Crystal	Space group	Case	Method	Remark	Result
Sn3O4	P21/c	-1.5% uniaxial strain along [001]	B3LYP	-	theoretical lowest direct bandgap 3.354 eV
MgIrRuMnC	Pmmm	-	DFT-r2SCAN	not the ground state	compression modulus 193 GPa
monoclinic Co4Ni3	Cm	-	PET-OMat-S (machine-learned potential)	without LO-TO splitting	highest optical phonon frequency at Γ 259 cm⁻¹
Li7TaO6	R3	-	r²SCAN-L	doubtful	electron effective mass 2.66 m0
monoclinic Fe2Pt3Ni2	Cm	-	DFT-PBEsol	-	total magnetic moment per atom 1.14 μB per atom
monoclinic In6AlAs2P5	Cm	-	DFT-r2SCAN	-	average nearest-neighbor distance at the 4-coordinate P site 2.544 Å
hexagonal LuTiZr6	P-6m2	-	DFT-r2SCAN	-	E_f 0.03 eV atom⁻¹
trigonal ZrTaGeSn	P3m1	-	OFR2	-	mean atomic volume 20.8 A^3/atom